| Compound | Space group | Case | Theory | Result |
|---|---|---|---|---|
| ordered MoS1.5Se0.5 | P2_1/m | sheet, 2 layers | LAK | electron affinity 4.45 eV |
| AgCu2Sn | Cmcm | (001) surface, 4.4 Å film | GGA-PBEsol | mean distance to the nearest neighbour 2.630 Å; distance between the film's outermost nuclei 2.609 Å; shortest distance between two atoms 2.553 Å |